Simulation summary

optB88-vdW//rev-vdW-DF2 predicts that the reaction of Mo(PF3)6 gas with 6 N2O gas to form solid molybdenum, 6 POF3(g) and 6 N2(g) (remark: this method missed its lab check, putting depositions too far uphill) has an electronic reaction energy of -15.60 eV, a reaction free energy with each gas at 1 bar (200 °C) of -19.48 eV, a reaction free energy with each gas at 1 bar (300 °C) of -20.20 eV and a reaction free energy with each gas at 1 bar (400 °C) of -20.92 eV.

RPBE//rev-vdW-DF2 predicts that the reaction Ru(C2H5)Cp(CO)2(g) + 16 H2O(g) → Ru(s) + 9 CO2(g) + 21 H2(g) (remark: this method missed its lab check, putting depositions too far uphill) has an electronic reaction energy of 6.07 eV, a reaction free energy with each gas at 1 bar (200 °C) of -4.09 eV, a reaction free energy with each gas at 1 bar (300 °C) of -5.44 eV and a reaction free energy with each gas at 1 bar (400 °C) of -6.84 eV.